Calculated properties

compound	space group	case	theory	result
monoclinic ordered Mg0.375Zn0.625S0.5Se0.5	Pm	uniaxial [010] strain of +1.5%	MACE-MPA-0 (machine-learned potential)	total energy per atom referenced to zero strain 1.034 meV per atom; applied uniaxial stress (σ > 0 for tension) 0.946 GPa
trigonal In2GaP3	P3m1	(0001) in-plane biaxial strain of -1%	PBE	total energy per atom referenced to zero strain 2.354 meV per atom; mean in-plane normal stress in the tension-positive convention -1.413 GPa